DFT results

Ga2AlBN4 (Cm)
functional: PBE
hole eff. mass (directional harmonic avg.): 0.642 m₀

h-BN, +0.75% axial strain in the [0001] direction
functional: non-SCC DFTB+LJ (tight binding)
remark: doubtful
hole eff. mass (directional harmonic avg.): 0.953 m₀

beta-Lu2Si2O7, using the Sc2Si2O7 cell parameters
functional: rev-vdW-DF2
remark: doubtful
hole eff. mass (directional harmonic avg.): 1.803 m₀

SnSSe, sheet
functional: WC+SOC
hole eff. mass (directional harmonic avg.): 0.418 m₀

pyrite-type HInO2
functional: PBE
remark: doubtful
hole eff. mass (directional harmonic avg.): 1.758 m₀

ZnPbS2 (Pmmn)
functional: GLLB-SC
hole eff. mass (directional harmonic avg.): 0.335 m₀

Al4PAsSb2 (Ama2)
functional: PBE
hole eff. mass (directional harmonic avg.): 0.245 m₀

Cs2SnPbCl3Br3 (Pm), under 1.5 GPa
functional: PBE+D3(BJ)
hole eff. mass (directional harmonic avg.): 0.167 m₀

TlMnF3 (Pm-3m), +1.5% axial strain in the [001] direction
functional: PBE
hole eff. mass (directional harmonic avg.): 3.269 m₀
maximum spin magnetic moment on a single atom: 4.410 Bohr magnetons
ΔE vs. the undeformed cell: 0.584 meV per atom
stress along the uniaxial loading direction (positive for tension): 0.982 GPa
measured: unstrained TlMnF3 (cubic perovskite, Pm-3m): ordered moment 4.9 μB (for Mn, 4.2 K, neutron diffraction)

NaTlSb2Se4 (C2/m)
functional: PBE+D3
hole eff. mass (directional harmonic avg.): 0.205 m₀

TaNbO5 (Pm), +1% axial strain in the [001] direction
functional: LDA
hole eff. mass (directional harmonic avg.): 1.948 m₀
ΔE vs. the undeformed cell: 0.585 meV per atom
stress along the uniaxial loading direction (positive for tension): 1.505 GPa

Mg2SnGeO6 (R3), -1% uniaxial strain along [11-20]
functional: revPBE+D3
remark: doubtful
hole eff. mass (directional harmonic avg.): 1.918 m₀

YInN2 (C2/m)
functional: PBE
remark: doubtful
hole eff. mass (directional harmonic avg.): 0.515 m₀

SnWO5 (Pmn2_1), (001)-plane biaxial strain: -1%
functional: PBE
hole eff. mass (directional harmonic avg.): 2.238 m₀
ΔE vs. the undeformed cell: 2.758 meV per atom
average in-plane stress (σxx + σyy)/2 (tensile > 0): -2.862 GPa

Ga6AlP2As5 (R3m), +2% strain along the [0001] axis, no transverse cell relaxation
functional: LDA
hole eff. mass (directional harmonic avg.): 0.109 m₀

LiAgCl2 (R-3m)
functional: PBE+D3(BJ)
hole eff. mass (directional harmonic avg.): 1.031 m₀

NaBiS2 (R-3m), (0001)-plane biaxial strain: +1.6%
functional: PBE
hole eff. mass (directional harmonic avg.): 0.848 m₀
ΔE vs. the undeformed cell: 3.301 meV per atom
average in-plane stress (σxx + σyy)/2 (tensile > 0): 1.414 GPa

Ba2ZrSnO6 (Fm-3m)
functional: PBE
remark: doubtful
hole eff. mass (directional harmonic avg.): 1.230 m₀

MnZnTe2 (P-4m2), (001)-plane biaxial strain: +1.5%
functional: PBEsol
hole eff. mass (directional harmonic avg.): 0.818 m₀
maximum spin magnetic moment on a single atom: 4.021 Bohr magnetons
ΔE vs. the undeformed cell: 1.728 meV per atom
average in-plane stress (σxx + σyy)/2 (tensile > 0): 0.653 GPa

GaB3N2P2 (Pmm2)
functional: LDA
hole eff. mass (directional harmonic avg.): 0.408 m₀

B2PN (P-4m2)
functional: r2SCAN
hole eff. mass (directional harmonic avg.): 0.274 m₀

W3MoSe6Te2 (P3m1), +1.5% biaxial strain in the (0001) plane, other dimensions held
functional: rev-vdW-DF2
hole eff. mass (directional harmonic avg.): 0.865 m₀

AlInGa4P4As2 (Cm), (100)-plane biaxial strain: +1%
functional: PBE+D4
hole eff. mass (directional harmonic avg.): 0.185 m₀

PbSiN2 (P3m1), +0.5% biaxial strain in the (0001) plane
functional: PBE+D3(BJ)
hole eff. mass (directional harmonic avg.): 0.450 m₀
ΔE vs. the undeformed cell: 0.740 meV per atom
average in-plane stress (σxx + σyy)/2 (tensile > 0): 1.680 GPa